Simulation summary

According to SCAN+rVV10, MgBe₃Te₄ [P-43m] has a mean atomic volume of 25.0 Å³ per atom. At the PBEsol level, Ni₃Co [I4/mmm] (remark: without LO-TO splitting) shows a highest-frequency Γ mode without LO–TO splitting of 289 cm⁻¹. At the LDA level, Sc₂Se₂Te [Immm] shows an elastic Debye temperature θD of 294.4 K. According to r²SCAN, CsICl₂ [P6₃/mmc] has an ε(0) of 5.4. At the optB88-vdW level, AuAgCa₂P₂ [C2/m] (remark: doubtful: it includes the strain energy of another functional's geometry) shows a ΔE_mix vs. P63/mmc CaAuP and P63/mmc CaAgP of 3.928 meV/atom. At the HISS+SOC level, Sr2ZnAl [R3m] shows a near-Fermi-level density of states (DOS, window half-width ≈ 0.2 eV) of 0.780 states/eV per atom and a ⟨vF⟩ of 4.058 10⁵ m/s. At the PET-MAD-S 1.6+D3(BJ) (machine-learned potential) level, SnSrF₆ [R-3m] shows a wavenumber of the lowest-lying optical phonon at the Brillouin zone centre (negative if imaginary) of -90.58 cm⁻¹. At the HSE06 level, RbBrF₆ [R-3m] ((10-10)-plane biaxial strain: +3%, cell clamped out of plane) shows a wavenumber of the lowest-lying optical phonon at the Brillouin zone centre (negative if imaginary) of 17.78 cm⁻¹. According to HSE06, RbNaSeO₄ [I-4] has a calculated electronic band gap of 5.78 eV. At the HSE06 level, Zn₂Mg₃Te₅ [I-4m2] ([001] axis strained uniaxially by +2.25%) shows a calculated electronic band gap of 2.59 eV. At the GW (G0W0 from r²SCAN) level, Ba₂NaKBr₆ [R3] (-1.5% equibiaxial strain in (0001)) shows a calculated smallest direct gap of 7.213 eV. At the r²SCAN level, half-Heusler TiIrSb [F-43m] (at 2 GPa) shows a wavenumber of the lowest-lying optical phonon at the Brillouin zone centre (negative if imaginary) of 196.3 cm⁻¹.